First-principles data

1. N on C's site near the interface of nitrided SiO2 on the polar faces of 4H-SiC, 1.4 Å from interface 1 into the 4H-SiC, Si-face (0001) 4H-SiC in contact with nitrided SiO2: DFT-r2SCAN (remark: one site in one model; shallow levels aren't counted) stable charge across the gap of 4H-SiC 1 e